Within LDA on r²SCAN+rVV10 geometries, a substitutional Sr atom occupying the Hf site at the (011) wall between head-to-tail 90° domains in polar orthorhombic HfO2 (Pca21) (a twin that exchanges b and c, by the operation (a,c,b), charge -2, defect at (0, 0, 0) of the non-polar parent's cell, one defect per 74 Å² of wall, wall moving with oxygen staying in its cation tetrahedron) (remark: not checked against measurements; the periodic cell distorts the wall's potential step; the wall slides freely from some places; uncorrected for its images' field, which can attract the wall) is found to have a highest overall climb for the wall to pass the defect (easier direction) of 0.454 eV and a highest overall climb for the wall to pass the defect (harder direction) of 0.638 eV.